Formula; Space group; Case; Functional; Remark; Result
barium strontium niobium oxide (BaSrNb2O6); Fm-3m, #225; -; DFT-r2SCAN; -; "density of states within about 0.2 eV of the Fermi energy 0.256 states/eV per atom; Voigt–Reuss–Hill shear modulus 93.10 GPa; modulus of elasticity (Hill average) 239.6 GPa; c11 352.5 GPa; c12 104.5 GPa; c44 76.74 GPa"
V-Fe-Au compound V6FeAu; Pm-3, #200; +2.4% shear deformation between [110] and [001]; DFT-PBEsol; -; "density of states within about 0.2 eV of the Fermi energy 1.003 states/eV per atom; strain energy Es 1.950 meV atom⁻¹; shear stress 1.986 GPa"
cadmium mercury oxide (CdHgO2); P4/mmm, #123; +0.75% axial strain in the [100] direction; DFT (LDA); -; "density of states within about 0.2 eV of the Fermi energy 0.164 states/eV per atom; average Fermi velocity 3.645 10⁵ m/s"
molybdenum rhenium sulfide (MoReS4); -; ultrathin sheet, biaxial in-plane strain ε = +1%; LDA (VWN); -; density of states within about 0.2 eV of the Fermi energy 0.588 states/eV per atom
AgInB2C2; P-3m1, #164; at the lattice parameters of LiAgB2C2; vdW-DF-cx; -; density of states within about 0.2 eV of the Fermi energy 0.222 states/eV per atom
tin germanide (SnGe3); R3m, #160; +2% (11-20) biaxial strain; PBE+D3(BJ); -; "density of states within about 0.2 eV of the Fermi energy 0.079 states/eV per atom; strain energy Es 7.167 meV atom⁻¹; mean in-plane stress σ∥ (positive = tensile) 2.111 GPa"
Sr-Ag-Zn compound SrAg2Zn2; I4/mmm, #139; -; DFT-PBE; -; density of states within about 0.2 eV of the Fermi energy 0.454 states/eV per atom
hafnium nitride; Fm-3m, #225; at the lattice parameters of TiN; DFT-PBE; -; "density of states within about 0.2 eV of the Fermi energy 0.251 states/eV per atom; average Fermi velocity 12.45 10⁵ m/s"
Re-Au-Ga compound Re2AuGa; P4/mmm, #123; -; DFT-PBE; -; "density of states within about 0.2 eV of the Fermi energy 0.775 states/eV per atom; average Fermi velocity 4.586 10⁵ m/s"
Au3CuSn4; P2/m; -; rSCAN; -; density of states within about 0.2 eV of the Fermi energy 0.322 states/eV per atom
zirconium titanium tungsten nitride (ZrTiWN3); P3m1, #156; -; DFT-PBEsol; -; density of states within about 0.2 eV of the Fermi energy 0.445 states/eV per atom
tantalum titanium vanadium silicide (TaTi2VSi4); Pmm2, #25; under an applied pressure of 16 GPa; optB88-vdW; -; density of states within about 0.2 eV of the Fermi energy 0.553 states/eV per atom
niobium tungsten sulfide (NbWS4); -; ultrathin sheet, biaxial in-plane strain ε = +2%; GFN1-xTB (tight binding); -; "density of states within about 0.2 eV of the Fermi energy 0.884 states/eV per atom; strain energy Es 8.064 meV atom⁻¹; mean in-plane stress (σxx + σyy)/2 (negative in compression) 1.831 N/m"
Zr-V compound Zr2V; P-6m2, #187; -; DFT-PBE; -; density of states within about 0.2 eV of the Fermi energy 1.310 states/eV per atom
Ni-Pd-In compound Ni2PdIn3; Cmmm, #65; +1% (001) biaxial strain; DFT-PBEsol; -; "density of states within about 0.2 eV of the Fermi energy 0.511 states/eV per atom; strain energy Es 2.727 meV atom⁻¹; mean in-plane stress σ∥ (positive = tensile) 2.361 GPa"
Hf-Pd compound HfPd5; F-43m, #216; under an applied pressure of 5 GPa; DFT-PBE; -; density of states within about 0.2 eV of the Fermi energy 0.683 states/eV per atom
Ni-Cd-Zn compound NiCdZn2; P4/mmm, #123; -; revTPSS; -; density of states within about 0.2 eV of the Fermi energy 0.386 states/eV per atom
Ti2NbVN4; Pmmm; -2% biaxial strain in the (001) plane; DFT-r2SCAN; -; "density of states within about 0.2 eV of the Fermi energy 0.544 states/eV per atom; mean in-plane stress σ∥ (positive = tensile) -12.16 GPa"
zirconium chromium nitride (ZrCrN2); P-3m1, #164; at the lattice parameters of ZrMoN2; DFT-PBE; -; "density of states within about 0.2 eV of the Fermi energy 0.470 states/eV per atom; average Fermi velocity 2.571 10⁵ m/s; spin polarisation in the vicinity of the Fermi level 47.96 %; largest local magnetic moment (spin contribution) 2.382 μB"
MnPdCoPt5; Pmm2; -; DFT-PBEsol; -; "density of states within about 0.2 eV of the Fermi energy 1.229 states/eV per atom; spin polarisation in the vicinity of the Fermi level -2.95 %; largest local magnetic moment (spin contribution) 3.433 μB"
zirconium nickel silicide (ZrNiSi2); P4/mmm, #123; at the lattice parameters of TiNiSi2; revPBE; -; "density of states within about 0.2 eV of the Fermi energy 0.405 states/eV per atom; average Fermi velocity 5.041 10⁵ m/s; largest local magnetic moment (spin contribution) 0.000 μB"
Hf-Zn compound Hf3Zn; Pmm2, #25; -; vdW-DF-cx; -; "density of states within about 0.2 eV of the Fermi energy 0.895 states/eV per atom; average Fermi velocity 2.175 10⁵ m/s"
strontium cobalt tungsten sulfide (Sr2CoWS6); Fm-3m, #225; under an applied pressure of 8 GPa; rVV10; doubtful; "density of states within about 0.2 eV of the Fermi energy 0.325 states/eV per atom; spin polarisation in the vicinity of the Fermi level 36.47 %"
NbHfCN; P3m1, #156; at the lattice parameters of HfZrCN; DFT (LDA); -; "density of states within about 0.2 eV of the Fermi energy 0.182 states/eV per atom; average Fermi velocity 4.370 10⁵ m/s"